DFT results

Formula, System, Theory, Remark, Result
oxygen interstitial in a-In₂O₃, "at a site where it rests at charge 0 as a peroxide ion, with O bonded to In at 2.21 Å, In at 2.45 Å, In at 2.57 Å, and O bonded to In at 2.18 Å, In at 2.23 Å, Fermi level at the conduction band minimum, against ½O2", HISS, "a learned potential made the glass; not checked against measurements, and a related check on crystals missed; a single hole may be bound too weakly; one site in one model; a lower form of another sort isn't counted", defect formation energy E^f[X^q] for q = -1 0.01 eV
Al(CH₃)₃Br on the (111) surface of molybdenum, -, optB88-vdW//rev-vdW-DF2, "the same calculation in rev-vdW-DF2 missed its lab check; some starts fell apart, so it may be short-lived", "ΔEf [Al(s), HBr(g), CH₄(g), H₂(g) reference] -1.72 eV"